Formula; Symmetry; System; Functional; Remark; Result
4H-SiC; P63mc, #186; vanadium-for-silicon substitution, 4H polytype, quasi-cubic Si site, q = -1, spin moment 2 μB; r2SCAN; -; "V–C interatomic distance (3 closest C neighbours) 2.02 Å; V–C bond-stretching stiffness for each of the 3 C atoms closest to V 10.0 eV/Å²; distance between V and its 4th closest C neighbour 2.06 Å; bond-stretching force constant k between V and its 4th closest C atom 8.1 eV/Å²"
C; Fd-3m; V on C's site, neutral, 1 unpaired electron; r2SCAN; rough, as its electronic state depends on the k-points; "V–C interatomic distance (4 closest C neighbours) 1.81 Å; V–C bond-stretching stiffness for each of the 4 C atoms closest to V 29.2 eV/Å²"